Computed values

formula & case & method & remark & ΔETS (vs. separated reactants) [eV] & ΔE‡ (from the adsorbed state) [eV] \\
\hline
amorphous Al2O3 with 7.2 OH per nm² & reaction [C2H5S]* + MoCl5 → Cl* + [C2H5S]MoCl4 at a full inhibitor layer of ethanethiol (bound by EtSH + OH* → C2H5S* + H2O; 4.5 per nm²), less one molecule per cell,, 1.11 nm² cell & optB88-vdW//r²SCAN+rVV10 & not checked against measurements; from a constrained structure, not a true saddle; one patch of a glass that a learned potential made; the slab has a lower form & -0.71 & 0.84 \\
non-crystalline SiO₂ with 4.1 surface OH groups per square nanometer & reaction [CH3O3S]* + MoO2Cl2 → Cl* + [CH3O3S]MoO2Cl at a full inhibitor layer of methanesulfonic acid (bound by MeSO3H + OH* → CH3SO3* + H2O; 3.4 per nm²), 1.45 nm² cell & HSE06-D3(BJ)//r²SCAN+rVV10 & not checked against measurements; an unconfirmed saddle; one patch of a glass that a learned potential made; the slab has a lower form & 0.91 & 1.62 \\